Calculations on KNa2ZnH5 [Immm] with r2SCAN (remark: without LO-TO splitting) yield a highest-frequency Γ mode without LO–TO splitting of 1263 cm^-1. With optPBE-vdW, we obtain for CrAuTe4 [P2/m] (remark: not the ground state) a formation energy from the elements of -0.13 eV per atom. Calculations on CaLaRu₂Sn₂ [P4mm] (+1.5% biaxial strain in the (001) plane) with HSE12s (remark: without LO-TO splitting) yield a highest-frequency Γ mode without LO–TO splitting of 213 cm^-1. Calculations on In₂Au₂Ag [P-3m1] with MACE-MPA-0 (machine-learned potential) yield a bulk elastic modulus of 64 GPa. With MS1, we obtain for FrInTe₂ [P6₃/mmc] a calculated energy band gap of 0.73 eV. Calculations on ordered In₀.₈Ga₀.₂N [R-3m] with HSE06 (remark: doubtful) yield a hole conductivity effective mass (directional harmonic mean) of 0.571 mₑ. With r2SCAN+D3(BJ), we obtain for AlBP₂ [P-4m2] a volume per atom of 15.6 Å³ per atom. With PBEsol, we obtain for Zr₆FeIn₂ [P-62m] a min. optical phonon freq. at Γ (imag. as negative) of 60.81 cm^-1.